DFT results

Calculations on an atomically thin sheet of ordered InTe0.5Se0.5 (untwisted bilayer, Se facing a hollow of the other layer) with HSE (remark: doubtful) yield an ionization potential of 5.4 eV. Calculations on an atomically thin sheet of Te2W with GGA-PBEsol yield an ionization potential of 4.7 eV. Calculations on an atomically thin sheet of GaSSbSe2 with PBE+D3(BJ) (remark: doubtful) yield an ionization potential of 5.5 eV. Calculations on an atomically thin sheet of MoSe2 (bilayer, one layer rotated by 180°, Se at the hollow site) with GGA-PBEsol yield an ionization potential of 5.1 eV. Calculations on an atomically thin sheet of GaS (bilayer, one layer rotated by 180°, S at the hollow site) with r2SCAN+D3(BJ) yield an ionization potential of 6.1 eV. With HSE06+D3(BJ), we obtain for an atomically thin sheet of S2Sn (bilayer, parallel stacking, S over Sn) an ionization potential of 7.3 eV. Calculations on an atomically thin sheet of S2Zr (bilayer, parallel stacking, S over S) with rev-vdW-DF2 yield an ionization potential of 6.5 eV. With HSE06@PBE, we obtain for an atomically thin sheet of ordered AlTe0.5Se0.5 (bilayer, parallel stacking, Se over Al) (remark: doubtful) an ionization potential of 5.5 eV.